Calculated properties

YSc2InN4 (space group R-3m), -3.6% uniaxial strain along [0001]
functional: DFT (PBEsol)
⟨ε⊥⟩: 0.829 %